* CaMn2C2 (space group Fddd): r2SCAN elastic stiffness C11 213 GPa, elastic stiffness C12 76.2 GPa, elastic stiffness C13 104 GPa, elastic stiffness C22 239 GPa, elastic stiffness C23 42.8 GPa, elastic stiffness C33 215 GPa